Computed values

Compound, Symmetry, Theory, Remark, Result
NbY3O7, Cmcm, PBE, -, calculated density 5.328 g/cm^3; average distance from each atom to its closest neighbor 2.100 angstrom; lattice parameter along the a axis 7.440 angstrom; b-axis lattice constant 10.53 angstrom; lattice parameter c 7.506 angstrom; average bond length from Nb to its 6 closest atoms 1.990 angstrom
Al3GaSbAs3, Pm, WC, doubtful: it includes the strain energy of another functional's geometry, enthalpy of formation -0.32 eV atom⁻¹